Computed values

Calculations on C2H5* on Cl-precovered Ir(111), 7.8 Cl nm⁻² (1.03 nm² cell) with optB88-vdW//rev-vdW-DF2 (remark: the same calculation in rev-vdW-DF2 missed its lab check on clean surfaces; the layer rearranges into a higher form than its reference, and a lower one may exist; the search may have missed a lower arrangement of the layer) yield a formation energy (against CH4(g) and H2(g)) of 1.51 eV and a change in adsorption energy from the clean surface (positive if weaker) of 0.76 eV.

With r2SCAN+rVV10//rev-vdW-DF2, we obtain for cyclo-CCCHCHCCHCHCH adsorbed on Rh(100) (remark: the same calculation in rev-vdW-DF2 missed its lab check) a formation energy (against CH4(g) and H2(g)) of 8.87 eV.

Calculations on CHOH on Ru(0001) with 1.3 chd nm⁻² preadsorbed (1.59 nm² cell, chd: 1,3-cyclohexadiene) with RPBE//rev-vdW-DF2 (remark: the same calculation in rev-vdW-DF2 missed its lab check on clean surfaces; an adsorbed state may be short-lived; the search may have missed a lower arrangement of the layer) yield a formation energy (against CH4(g), H2O(g) and H2(g)) of 2.06 eV.